DFT results

hybrid DFT (HSE06) run on molybdenum boron carbide (space group Cmcm, no. 63) finished: bulk modulus = 356 GPa
B3LYP run on β-sodium tetrahydridoborate (space group P42/nmc, no. 137) finished: bulk modulus = 18 GPa [measured: bulk modulus 22.2 GPa (tetragonal)]